Calculated properties

HfPbSi4N8 (P1) by DFT (PBEsol) (remark: doubtful: it includes the strain energy of another functional's geometry) → alloy formation enthalpy from the Cc parent compounds PbSi₂N₄ and HfSi₂N₄ 28.55 meV per atom